First-principles data

ScAgAu2 (Pmmn)
functional: r2SCAN
interband part of Im ε(ω) at a photon energy of 3 eV: 6.8
interband part of Im ε(ω) at a photon energy of 5 eV: 8.8

LaTiPt2Al (I-4m2)
functional: r2SCAN
interband part of Im ε(ω) at a photon energy of 0.5 eV: 61
interband part of Im ε(ω) at a photon energy of 0.75 eV: 61
interband part of Im ε(ω) at a photon energy of 1 eV: 35
interband part of Im ε(ω) at a photon energy of 1.25 eV: 24
interband part of Im ε(ω) at a photon energy of 1.5 eV: 23
interband part of Im ε(ω) at a photon energy of 2 eV: 21

Pt5Zn2Ga (Pbam)
functional: r2SCAN
interband part of Im ε(ω) at a photon energy of 3 eV: 11
interband part of Im ε(ω) at a photon energy of 5 eV: 7.0

CrNiIr6 (P4/mmm)
functional: r2SCAN
interband part of Im ε(ω) at a photon energy of 3 eV: 22
interband part of Im ε(ω) at a photon energy of 5 eV: 7.4

BaMgAgAl2 (Imm2)
functional: r2SCAN
interband part of Im ε(ω) at a photon energy of 0.5 eV: 29
interband part of Im ε(ω) at a photon energy of 0.75 eV: 32
interband part of Im ε(ω) at a photon energy of 1 eV: 29
interband part of Im ε(ω) at a photon energy of 1.25 eV: 26
interband part of Im ε(ω) at a photon energy of 1.5 eV: 20
interband part of Im ε(ω) at a photon energy of 2 eV: 23

LaSc3Au2 (Pmc21)
functional: r2SCAN
interband part of Im ε(ω) at a photon energy of 3 eV: 10
interband part of Im ε(ω) at a photon energy of 5 eV: 4.9

La2Cu3GaAl4 (P-4m2)
functional: r2SCAN
interband part of Im ε(ω) at a photon energy of 0.5 eV: 58
interband part of Im ε(ω) at a photon energy of 0.75 eV: 30
interband part of Im ε(ω) at a photon energy of 1 eV: 22
interband part of Im ε(ω) at a photon energy of 1.25 eV: 20
interband part of Im ε(ω) at a photon energy of 1.5 eV: 19
interband part of Im ε(ω) at a photon energy of 2 eV: 21

Ba2PdSi3 (Fmmm)
functional: r2SCAN
interband part of Im ε(ω) at a photon energy of 0.5 eV: 36
interband part of Im ε(ω) at a photon energy of 0.75 eV: 28
interband part of Im ε(ω) at a photon energy of 1 eV: 21
interband part of Im ε(ω) at a photon energy of 1.25 eV: 16
interband part of Im ε(ω) at a photon energy of 1.5 eV: 11
interband part of Im ε(ω) at a photon energy of 2 eV: 6.4

Pd5CdP (P4/mmm)
functional: r2SCAN
interband part of Im ε(ω) at a photon energy of 0.5 eV: 42
interband part of Im ε(ω) at a photon energy of 0.75 eV: 43
interband part of Im ε(ω) at a photon energy of 1 eV: 37
interband part of Im ε(ω) at a photon energy of 1.25 eV: 28
interband part of Im ε(ω) at a photon energy of 1.5 eV: 30
interband part of Im ε(ω) at a photon energy of 2 eV: 21

AgMnOTe (P4/nmm)
functional: r2SCAN
interband part of Im ε(ω) at a photon energy of 3 eV: 7.8
interband part of Im ε(ω) at a photon energy of 5 eV: 6.5

ZnInBi (F-43m)
functional: r²SCAN+rVV10
interband part of Im ε(ω) at a photon energy of 3 eV: 14
interband part of Im ε(ω) at a photon energy of 5 eV: 3.6

WMo (P21/m)
functional: r2SCAN
interband part of Im ε(ω) at a photon energy of 3 eV: 23
interband part of Im ε(ω) at a photon energy of 5 eV: 28

Nb2AuAl (I4/mmm)
functional: r2SCAN
interband part of Im ε(ω) at a photon energy of 3 eV: 19
interband part of Im ε(ω) at a photon energy of 5 eV: 8.0

Sr4YTe5 (I4/m)
functional: r²SCAN+rVV10
interband part of Im ε(ω) at a photon energy of 3 eV: 2.7
interband part of Im ε(ω) at a photon energy of 5 eV: 6.4

Sc3TiCu2 (P4mm)
functional: r2SCAN
interband part of Im ε(ω) at a photon energy of 3 eV: 7.8
interband part of Im ε(ω) at a photon energy of 5 eV: 6.6

BeZrTe (Cmmm)
functional: r²SCAN+rVV10
interband part of Im ε(ω) at a photon energy of 0.5 eV: 2.9
interband part of Im ε(ω) at a photon energy of 0.75 eV: 6.2
interband part of Im ε(ω) at a photon energy of 1 eV: 13
interband part of Im ε(ω) at a photon energy of 1.25 eV: 9.9
interband part of Im ε(ω) at a photon energy of 1.5 eV: 7.4
interband part of Im ε(ω) at a photon energy of 2 eV: 10

ZrCoCuAl (F-43m)
functional: r2SCAN
interband part of Im ε(ω) at a photon energy of 0.5 eV: 47
interband part of Im ε(ω) at a photon energy of 0.75 eV: 47
interband part of Im ε(ω) at a photon energy of 1 eV: 45
interband part of Im ε(ω) at a photon energy of 1.25 eV: 46
interband part of Im ε(ω) at a photon energy of 1.5 eV: 19
interband part of Im ε(ω) at a photon energy of 2 eV: 15

Ba3Zn2Sb2As2 (C2/m)
functional: r²SCAN+rVV10
interband part of Im ε(ω) at a photon energy of 3 eV: 13
interband part of Im ε(ω) at a photon energy of 5 eV: 7.5

Zn4In2Ga5 (C2/m)
functional: r2SCAN
interband part of Im ε(ω) at a photon energy of 0.5 eV: 139
interband part of Im ε(ω) at a photon energy of 0.75 eV: 130
interband part of Im ε(ω) at a photon energy of 1 eV: 98
interband part of Im ε(ω) at a photon energy of 1.25 eV: 71
interband part of Im ε(ω) at a photon energy of 1.5 eV: 50
interband part of Im ε(ω) at a photon energy of 2 eV: 29

Sc6Bi3Sb2Te (C2/m)
functional: r²SCAN+rVV10
interband part of Im ε(ω) at a photon energy of 0.5 eV: 4.3
interband part of Im ε(ω) at a photon energy of 0.75 eV: 8.8
interband part of Im ε(ω) at a photon energy of 1 eV: 12
interband part of Im ε(ω) at a photon energy of 1.25 eV: 12
interband part of Im ε(ω) at a photon energy of 1.5 eV: 13
interband part of Im ε(ω) at a photon energy of 2 eV: 14

Y4Ru3Pt (P4/mmm)
functional: r2SCAN
interband part of Im ε(ω) at a photon energy of 3 eV: 9.9
interband part of Im ε(ω) at a photon energy of 5 eV: 9.2

Y4Bi2TeSe (P2/m)
functional: r²SCAN+rVV10
interband part of Im ε(ω) at a photon energy of 0.5 eV: 15
interband part of Im ε(ω) at a photon energy of 0.75 eV: 6.2
interband part of Im ε(ω) at a photon energy of 1 eV: 3.6
interband part of Im ε(ω) at a photon energy of 1.25 eV: 4.3
interband part of Im ε(ω) at a photon energy of 1.5 eV: 4.5
interband part of Im ε(ω) at a photon energy of 2 eV: 6.6

BaPtSn2Ge (I4mm)
functional: r2SCAN
interband part of Im ε(ω) at a photon energy of 0.5 eV: 50
interband part of Im ε(ω) at a photon energy of 0.75 eV: 46
interband part of Im ε(ω) at a photon energy of 1 eV: 33
interband part of Im ε(ω) at a photon energy of 1.25 eV: 21
interband part of Im ε(ω) at a photon energy of 1.5 eV: 17
interband part of Im ε(ω) at a photon energy of 2 eV: 22

Pd5Pt2Zn4 (C2/m)
functional: r2SCAN
interband part of Im ε(ω) at a photon energy of 3 eV: 10
interband part of Im ε(ω) at a photon energy of 5 eV: 5.7